Simulation summary

1. fcc iron(I) hydride: r2SCAN calculated Eg (H fully extracted) 0.00 eV